First-principles data

Compound & Functional & E$_{rel}$ (start = 0) [eV] \\
\hline
Si: silicon with 1 B and 1 Si added, structure a98b33 & PBEsol & -0.22 \\